Crystal & Symmetry & Functional & E_f [eV atom⁻¹] \\
\hline
Nb2ZrSc7N10 & R-3m, #166 & r²SCAN & -2.0 \\
ZnY4S3 & I4/mmm, #139 & r²SCAN & -1.8 \\